First-principles data

2-atom W cluster on β-Si3N4(0001) with 6.0 Si-H and 6.0 NH per nm², lowest form found, including any reaction with the surface / r2SCAN+rVV10 (remark: it reacts with the surface, and a lower structure may well be missing) / shortest W-W internuclear distance in the cluster 2.22 Å / shortest distance to a surface H atom 1.75 Å / Bader charge transfer from the cluster to the support (positive when the cluster loses electrons) 1.33 e / cluster net spin magnetic moment from Hirshfeld analysis 0.0 μB / metal–support adhesion energy of the whole cluster, with the free cluster held in its adsorbed shape (positive if bound) 4.44 eV
isolated system of one neutral vanadium atom and one neutral zinc atom, lowest electronic state found, head-on collision, by centre-of-mass energy / scalar-relativistic CCSD(T) (remark: not checked against measurements) / r_min at 1 eV 2.078 Å / r_min at 3 eV 1.847 Å / r_min at 10 eV 1.532 Å / r_min at 30 eV 1.250 Å / r_min at 100 eV 0.970 Å / r_min at 300 eV 0.732 Å
HF on the clean TiN(111) surface, Ti-terminated, coverage 1.08 per nm², intact / RPBE (remark: the slab's magnetism is unchecked; at best metastable, as a reacted form is lower in r2SCAN+rVV10) / shortest bond from adsorbate F to surface Ti 2.34 Å
substitutional Al_N in a TiN(111)/o-Hf0.5Zr0.5O2/TiN(111) stack, in the electrode's outer plane at interface 1, at a site bonded to 6 Ti, 6.3×10¹³ per cm² / DFT-r2SCAN (remark: one site in one model; the defect moves or rebonds away from this site; includes another atom's leaving its site; includes a wider rearrangement of the stack; the oxide holds a little charge at the Fermi level; only its sign was checked against measurements) / change in n-type Schottky barrier height, ΔSBH_n (positive with rising EWF) -0.01 eV
aqueous oxidation of the Ge-Ge bond of Ge(SiH3)2(OH)-GeH3 (a cluster model of SiGe) by HO2⁻, 3 further explicit waters, etchant at 1 mol/L, one-step oxidation / PBE0-D3(BJ)/SMD//B3LYP-D4 (remark: this method missed its lab check) / Gibbs free energy of the reactant complex relative to the separated reactants at 25 °C 4.9 kJ mol⁻¹ / Gibbs energy of the transition state relative to the separated reactants (2 Ge-O bonds form, Ge-Ge breaks, O-O breaks and H transfer, 25 °C) 68.6 kJ/mol / Gibbs free energy change from the separated reactants to the product complex at 25 °C -333.7 kJ mol⁻¹
gaseous InBr3(C2H4) / PBE0-D3(BJ) / dipole moment 3.79 D / energy of the highest-lying occupied molecular orbital -8.30 eV / theoretical H-L gap 5.96 eV / zero point energy 145.4 kJ mol⁻¹ / S⦵(298 K) 456 J/(mol K) / harmonic wavenumber of the strongest infrared band 1044 cm⁻¹
polar orthorhombic (Pca21) Hf0.5Zr0.5O2 with N on 3.12% of the anion sites and compensating vacancies on 1.56% of the O sites, (001) film at +2% biaxial strain, one quasi-random Hf16Zr16O61N2 cell, single domain, axis 1 the long one and 3 along the polarization as counted from fluorite / r2SCAN+rVV10 (remark: not checked against measurements) / d33,eff of a clamped film along the film normal -4.82 pm/V
gas-phase electron-impact dissociative ionization e + TiOF2 → TiF2⁺ + O + 2e / ωB97M-V//ωB97X-D3(BJ) (remark: not checked against measurements; unsure, as CCSD(T) disagrees) / thermochemical onset at 0 K 14.35 eV
clean m-ZrO2(-111), surface O atom (bonded to Zr, and to Cl of the adsorbate; 1.0 Å above the adsorbate-free surface's top heavy atom) beside reacted ClF3 (split into ClF (on O and Zr) and 2 × F (on Zr)), coverage 0.75 per nm² / r2SCAN+rVV10 (remark: other products may be lower) / bonded O–Zr distance 2.43 Å / bond length between surface O and adsorbate Cl 1.50 Å
ruthenium carbide (P-6m2) / optB88-vdW//rev-vdW-DF2 (remark: not checked against measurements; has imaginary modes) / formation energy from the elements 0.62 eV per atom
gaseous WCl5, 10 Pa in 100 Pa of N2 / r2SCAN-D4//PBE0-D3(BJ) (remark: not checked against measurements; spin-orbit coupling is treated only roughly; a ground state's spin is unsure) / log10 of the equilibrium monomer fraction at 100 °C, per formula unit 0.0 / log10 of the equilibrium monomer fraction at 200 °C, per formula unit 0.0 / log10 of the equilibrium monomer fraction at 300 °C, per formula unit 0.0 / log10 of the equilibrium monomer fraction at 400 °C, per formula unit 0.0
hexagonal lanthana (P-3m1), point defect Sn_i, in the lowest form on its migration path / DFT-r2SCAN (remark: a rival form or path lies close; not checked against measurements) / Ω_rel for q = +4 with EF at the valence-band maximum 36.0 Å³ / relaxation volume of the defect with charge +4, electron chemical potential at the CBM 37.2 Å³
t-HfO2:Er (P42/nmc) with 12.5% Er on the cation sublattice and 3.12% charge-compensating V_O on the O sublattice, stress-free, one quasi-random Hf28Er4O62 cell / DFT-r2SCAN (remark: not checked against measurements; the tetragonal cell is distorted, and is tetragonal only on average) / direction-averaged optical permittivity 4.62
clean m-HfO2(-111), ligand transfer O* + MoF6 → O-MoF5* + F*, which hands F to a top Hf atom (originally bonded to 6 O), 1.31 nm² cell / transition-state theory on rev-vdW-DF2//r2SCAN+rVV10 (remark: not checked against measurements; a higher saddle may lie on the way) / common logarithm of the elementary-step rate constant in s⁻¹ at 150 °C, referenced to the adsorbed state 10.8 / common logarithm of the elementary-step rate constant in s⁻¹ at 250 °C, referenced to the adsorbed state 11.2 / common logarithm of the elementary-step rate constant in s⁻¹ at 350 °C, referenced to the adsorbed state 11.4
C_Si substitutional defect at the (113) twin boundary in C54-type TiSi2, substituting for Si 0.7 Å from the boundary plane, one solute atom per 0.72 nm², with a the shortest axis and c the longest / DFT-r2SCAN (remark: not checked against measurements; the solute relaxes over 1 Å off that site) / E_seg relative to a substitutional site in bulk TiSi2 (negative if bound) -1.50 eV
Al(CH3)3_ads + RuCl2(CO)3_ads → Al(CH3)3Cl_ads + RuCl(CO)3_ads over Ru(0001) / harmonic transition-state theory on optB88-vdW//rev-vdW-DF2 (remark: the same calculation in rev-vdW-DF2 missed its lab check on barriers; a bond is so stretched that an adsorbate may be little more than its pieces; only an estimate, as no saddle converged; further bonds break past the saddle) / common logarithm of the rate constant of the back reaction in s⁻¹ per site, at 300 °C and unit coverages 0.5